When an isolated Cu adatom on Mo(110) with a 0.5 ML (2×1) overlayer of O occupying threefold hollow sites is calculated with r2SCAN+rVV10, the nearest-neighbor Mo distance at the lowest-energy site is 2.54 Å, the height above the topmost atom of the clean surface at the most stable adsorption site is 0.79 Å, the Bader charge q in the most favorable site is -0.01 e and the size of the adatom's Hirshfeld spin moment at its lowest-energy binding site is 0.00 μB.